DFT results

Formula, Space group, Theory, Remark, Result
C9H14O2, P21, r2SCAN+rVV10, -, electron mass (along b) 3.0 m_e; electron mass (at 2° from a) 15 m_e
Sn2Ag4Se5, R-3m, r2SCAN+rVV10, -, volume 25 Å³/atom
Pt3PdGe4, Pm, r²SCAN, -, states at the Fermi level 0.25 per eV per atom
C14H28CoN2O16P4, P-1, r2SCAN+rVV10, -, site moments (Co) 2.61 μB
TmZnAl, P63/mmc, r²SCAN, -, plasma frequency 5.00 eV; rms Fermi velocity 5.51 ×10⁵ m/s; resistivity times mean free path 12.1 ×10⁻¹⁶ Ω m²; lowest plasma frequency 4.89 eV; highest plasma frequency 5.06 eV; resistivity times mean free path along best axis 11.4 ×10⁻¹⁶ Ω m²
TaMn2Si, Fm-3m, r²SCAN, -, formation energy -0.3 eV/atom
LaMg11Ni, C2/m, r²SCAN, -, states at the Fermi level per eV per atom of its element (La 5d) 1.59; states at the Fermi level per eV per atom of its element (La 4f) 0.094; states at the Fermi level per eV per atom of its element (Ni 3d) 0.71
AlAu4Ge, C2/c, r²SCAN, -, states at Fermi level with spin-orbit coupling 0.34 per eV per atom
Y4CTe2, C2/m, r2SCAN+rVV10, "metallic, and in good metals electrons carry most of the heat", bulk over shear modulus 1.56; longitudinal sound speed 4.62 km/s; transverse sound speed 2.72 km/s; mean sound speed 3.01 km/s; Debye temperature 307 K; minimum lattice thermal conductivity 0.66 W/(m K)
Zn6Mg22Sr, Fm-3m, r²SCAN, -, states at the Fermi level 0.39 per eV per atom
BiLaBa, I4/mmm, r2SCAN+rVV10, -, "sizes of spin moments (with spin-orbit coupling, La) 0.42 μB; net spin moment (with spin-orbit coupling) 0.82 μB per formula unit"
KBrO2F2, Cmcm, r2SCAN shifted to the HSE06 gap, -, onset of direct absorption at 1 per μm 6.11 eV; calculated onset above band gap 0.14 eV; onset of direct absorption at 10 per μm 6.15 eV; direct absorption at 589 nm 0.00 per μm; efficiency of an ideal solar cell 0.5 μm thick by direct absorption 0.0 %
BaPt3Ge2, C2/m, r²SCAN, -, colour CIELAB (L*) 77; colour CIELAB (a*) 2; colour CIELAB (b*) 7; colour CIELAB (C*) 7
Mg2Rh3Ge, P-3m1, r²SCAN, -, states at the Fermi level 0.22 per eV per atom
Ru5WV2, Pbam, r²SCAN, -, volume 14 Å³/atom
TlLiO, Pmmn, r2SCAN+rVV10, -, electron mass within layers 0.36 m_e; electron density of states mass 0.94 m_e; effective density of conduction states at 300 K 2.3e+19 per cm³; distance to the next conduction band 0.45 eV; hole mass 0.96 m_e; hole mass within layers 2.4 m_e